With PET-MAD-S 1.6 (machine-learned potential), we obtain for WSiC2 (space group No. 156) an incompressibility of 242 GPa.
With HSE06@PBE, we obtain for Na2CaSnO4 (space group C2/m) (+0.8% biaxial strain in the (010) plane) a calculated E_g^dir of 3.703 eV.
With PET-OMat-S (machine-learned potential), we obtain for Li6NBi (space group No. 187) an average volume per atom of 15.4 Å³ per atom.
With GGA-PBEsol, we obtain for sphalerite (zinc sulfide) a crystal density of 4.224 g/cc, an average nearest-neighbor distance of 2.317 Å, an a-axis lattice constant of 5.351 Å and an average distance from the S site to its 4 nearest neighbors of 2.317 Å. In the lab, it shows a density of 4.09 g/cm³ (α, cubic, 293 K) and a = 5.41 Å (cubic, 300 K).